DFT results

Q: What does LDA on r²SCAN+rVV10 geometries give for a T-phase (P42/nmc) HfO₂ (101) film with 6 layers of metal ions and vacuum on both sides (indexed on a 3.6 × 3.6 × 5.2 Å cell, bare, doped with 1 Nb for Hf and 1 N for O per 45 Å² cell, dopants in the outermost cation layer) (remark: not checked against measurements; the doped film is only metastable)?
A: The solution energy (taking up monoclinic NbON and giving off monoclinic HfO2) is 0.361 eV per Nb and the ΔE_vac(doped) − ΔE_vac(undoped) with ΔE_vac taken as dopant-side face minus far face is -0.08 eV.